TiPtSSe₃ in P3m1 / rVV10 / formation energy -0.8 eV/atom
MgCoSb in F-43m / GGA-PBEsol / formation energy -0.2 eV/atom
Mg₂SnGeP₄ in I4̄ / SCAN+rVV10 / formation energy -0.4 eV/atom
RbAgH₃ in I4/mmm / r²SCAN / formation energy 0.0 eV/atom
Cd₄ZnGa in P4/mmm / r²SCAN / formation energy 0.1 eV/atom
Y₂SiTe in P4/mmm / GGA-PBEsol / formation energy -1.1 eV/atom
V5Mg in Cmmm / r²SCAN / formation energy 0.2 eV/atom
K₂SnCl₂I₄ in C2/m / rev-vdW-DF2 / formation energy -1.3 eV/atom